Simulation summary

formula & space group & theory & result \\
\hline
Ca2InAlO5 & Cmc21 & HSE06 & calculated energy gap 4.68 eV \\
Al1 In1 Se4 Tl2 & C2, monoclinic & r2SCAN+rVV10 & CBM effective mass 0.50 m_0 \\
Ce3 Li3 Mn1 Se8 & R$\bar{3}$m, rhombohedral & r2SCAN & Ce 5d partial density of states at the Fermi level per eV per Ce atom 0.058; Ce 4f partial density of states at the Fermi level per eV per Ce atom 4.41; Mn 3d partial density of states at the Fermi level per eV per Mn atom 0.54; Se 4p partial density of states at the Fermi level per eV per Se atom 0.20 \\
PdAuBi & Cmcm & r2SCAN & Au–Au nearest-neighbor distance 2.80 Å; minimum palladium–bismuth bond distance d$_{min}$ 2.80 Å \\
Zr6AgBi & Fmmm & r2SCAN & reflectivity for light of wavelength 450 nm 53 %; reflectivity for light of wavelength 550 nm 51 %; reflectivity for light of wavelength 633 nm 55 %; reflectivity for light of wavelength 650 nm 54 % \\
Tl2PbSnCl6 & P21/c & r2SCAN+rVV10 & V/N 30.2 Å³/atom \\
TiAuGa & Cmcm & r2SCAN & Ga–Ga nearest-neighbor distance 2.63 Å; minimum gold–gallium bond distance d$_{min}$ 2.68 Å; minimum titanium–gold bond distance d$_{min}$ 2.77 Å \\
Pt12 Sc3 Ti1 & P4/mmm, tetragonal & r2SCAN & DOS at E$_F$ with SOC 0.62 per eV per atom; cohesive energy per atom with spin-orbit coupling (SOC) 5.95 eV per atom \\
Cu3 Sb4 Sc3 & I$\bar{4}$3d, cubic & r2SCAN & Cu quadrupolar coupling constant C$_Q$ (absolute value) 4.87 MHz; highest pure quadrupole resonance frequency of copper 2.44 MHz; main component V$_{zz}$ of the EFG tensor at Sb -13.1 ×10²¹ V/m²; EFG asymmetry parameter η at the Sb site 0.00; Sb quadrupolar coupling constant C$_Q$ (absolute value) 171 MHz; highest pure quadrupole resonance frequency of antimony 51.4 MHz \\
Ca2TiRh5B2 & P4/mbm & r2SCAN & bare plasma frequency ω$_{pl}$ 3.31 eV; RMS Fermi velocity 4.62 ×10⁵ m/s; ρλ 22.4 ×10⁻¹⁶ Ω m²; minimum plasma energy ħω_p 3.24 eV; largest intraband plasma frequency 3.45 eV; resistivity × MFP along the best axis 19.4 ×10⁻¹⁶ Ω m² \\
As1 Na1 O6 Te1 & P$\bar{3}$1c, trigonal & r2SCAN & CBM effective mass 0.49 m_0 \\
CsDyTe4 & P4/nbm & r2SCAN+rVV10 & V/N 36.6 Å³/atom \\
Cu2 Pd1 Zn6 & P$\bar{6}$2m, hexagonal & r2SCAN & ε$_2$^inter(0.5 eV) 106; ε$_2$^inter(0.75 eV) 41; ε$_2$^inter(1 eV) 34; ε$_2$^inter(1.25 eV) 16; ε$_2$^inter(1.5 eV) 14; ε$_2$^inter(2 eV) 12 \\
Ba5 Pt2 Zn5 & C2/m, monoclinic & r2SCAN & enthalpy of formation -0.43 eV per atom \\
Pd3 Sn4 & C2/m, monoclinic & r2SCAN & minimum palladium–tin bond distance d$_{min}$ 2.66 Å \\
Cu3AsS3 & C2/c & r2SCAN & Cu 3d PDOS per atom integrated over occupied states 9.7; band center ε_3d − E$_{VBM}$ of occupied Cu states -2.30 eV; As 4s PDOS per atom integrated over occupied states 1.8; band center ε_4s − E$_{VBM}$ of occupied As states -11.44 eV; As 4p PDOS per atom integrated over occupied states 2.9; S 3p PDOS per atom integrated over occupied states 4.7 \\
C2H8N6NiS2 & P21/c & r2SCAN+rVV10 & mean atoms-in-molecules (AIM) basin volume for Ni 12.8 Å^3; mean atoms-in-molecules (AIM) basin volume for C 6.3 Å^3; mean atoms-in-molecules (AIM) basin volume for N 14.1 Å^3; mean atoms-in-molecules (AIM) basin volume for H 3.1 Å^3; mean atoms-in-molecules (AIM) basin volume for S 25.0 Å^3 \\
Ge1 Sn3 Sr2 Zn4 & P$\bar{4}$m2, tetragonal & r2SCAN & V/N 23.4 Å³/atom \\
Ca1 Ga1 Ge2 Pd1 & I$\bar{4}$m2, tetragonal & r2SCAN & main component V$_{zz}$ of the EFG tensor at Ca 0.24 ×10²¹ V/m²; EFG asymmetry parameter η at the Ca site 0.00; Ca quadrupolar coupling constant C$_Q$ (absolute value) 0.232 MHz; highest pure quadrupole resonance frequency of calcium 0.050 MHz; main component V$_{zz}$ of the EFG tensor at Pd -3.30 ×10²¹ V/m²; EFG asymmetry parameter η at the Pd site 0.00 \\
Eu1 Ga1 O6 Te1 & P312, trigonal & HSE06 & calculated energy gap 3.26 eV \\
C2 Cu1 Ga1 Mn4 & P$\bar{6}$m2, hexagonal & r2SCAN & maximum spin moment within an atomic sphere 2.60 μB; energy by which the best altermagnetic configuration is favored over the best non-altermagnetic one -7.1 meV per magnetic atom \\
Hf2 Na2 Se6 U1 & C2/m, monoclinic & r2SCAN+rVV10 & net spin moment 0.31 μ_B/atom \\
Co1 Mo1 Nb2 & P4/mmm, tetragonal & r2SCAN & enthalpy of formation -0.10 eV per atom \\
Cs1 Li1 Se3 Zr1 & P2$_1$/m, monoclinic & r2SCAN+rVV10 & electron effective mass m$_n$* (density of states) 2.4 m_0; N$_C$ (300 K) 9.1e+19 per cm³; spacing of the two lowest CBs 0.22 eV; hole eff. mass 0.98 m_0; hole DOS effective mass 2.7 m_0; effective density of states for holes at T = 300 K 1.1e+20 per cm³ \\